Computed values

homogeneous gas reaction in which SiCl4 and SiH(CH3)3 swap ligands to yield SiHCl3 and SiCl(CH3)3
functional: PBE0-D3(BJ)//ωB97X-D3(BJ)
remark: not checked against measurements
activation enthalpy at 298 K (from separated reactants, singlet path): 152.4 kJ/mol

gas-phase reaction MoOCl4 + Si(OH)(CH3)(OSiH3)2 → MoO(OSi(CH3)(OSiH3)2)Cl3 + HCl, second reactant: a molecular model of a silanol beside a methyl; surface modeled: a low-k organosilicate
functional: PW6B95-D3(BJ)//ωB97X-D3(BJ)
remark: not checked against measurements
activation enthalpy at 298 K (from separated reactants, singlet path): -8.0 kJ/mol